Computed values

r2SCAN predicts that Zr<sub>3</sub>Pt<sub>4</sub>P<sub>4</sub> (I-42m) has a directionally averaged hole effective mass (harmonic mean) of 0.291 mₑ.
RS-DDH predicts that ScCu<sub>2</sub>GaO<sub>4</sub> (P-3m1) (+2.25% biaxial strain in the (0001) plane, other dimensions held) has a calculated band-gap energy of 2.30 eV.
rev-vdW-DF2 gives Mg<sub>2</sub>Cd<sub>3</sub>STe<sub>4</sub> (R3m) a directionally averaged hole effective mass (harmonic mean) of 0.214 mₑ.
PBEsol predicts that TaNiP (P-6m2) has a density of states within about 0.2 eV of the Fermi energy of 0.166 states/eV per atom, an avg. Fermi velocity v<sub>F</sub> of 3.517 10⁵ m/s, a VRH shear modulus G of 117.7 GPa, a modulus of elasticity (Hill average) of 304.4 GPa, an elastic modulus C<sub>11</sub> of 414.9 GPa and an elastic modulus C<sub>12</sub> of 220.3 GPa.
MACE-MPA-0 (machine-learned potential) gives V<sub>3</sub>N (P6<sub>3</sub>22) (remark: without LO-TO splitting) a top zone-centre optical mode of 575 cm-1.
HSE06 gives Cu3Au2Sn (C2/m) a density of states within about 0.2 eV of the Fermi energy of 0.241 states/eV per atom.
r2SCAN predicts that ZnCuTeF (P4/nmm) has a V/N of 16.4 Å3/atom.
PBEsol predicts that Li2SrPbSb2 (P-3m1) (remark: doubtful: two programs disagree under PBEsol) has an electron effective mass m* of 0.16 mₑ.
LDA gives NaLi3Br4 (Pm-3m) a bulk elastic modulus of 31 GPa.
rSCAN predicts that LaPt<sub>3</sub>Al<sub>2</sub> (P6/mmm) has a calculated band-gap energy of 0.00 eV.
r2SCAN+D3(BJ) gives AlSnSe<sub>3</sub> (P-31m) a V/N of 25.4 Å3/atom.
G0W0+BSE predicts that Sr<sub>2</sub>ScSbO<sub>6</sub> (C2/m) has a binding energy of the first direct exciton of 0.605 eV and a 589 nm refractive index with excitonic contributions included of 1.917.
r2SCAN+SOC predicts that Ni<sub>2</sub>Si (P4/nmm) (remark: doubtful: the average over energy may be far from the value at the Fermi level itself, and can even change the other way) has a density of states within about 0.2 eV of the Fermi energy of 0.195 states/eV per atom.
HSE06 gives pyrochlore Lu<sub>2</sub>V<sub>2</sub>O<sub>7</sub> (Fd-3m) (+2.4% uniaxial strain along [110]) a V/N of 11.1 Å3/atom.
r2SCAN+rVV10 predicts that Ca<sub>2</sub>TeI<sub>2</sub> (R-3m) (remark: without LO-TO splitting) has a top zone-centre optical mode of 227 cm-1.
HSE06 predicts that In4Al2AsPSb4 (C2) has a lowest zone-center optical phonon frequency (negative if imaginary) of 43.55 cm-1.